| Compound | Symmetry | Method | Atomic volume [A^3/atom] |
|---|---|---|---|
| CaYScO4 | I4mm | MACE-MPA-0 (machine-learned potential) | 13.7 |
| NbTaK2O6 | No. 225 | DFT-PBE | 13.0 |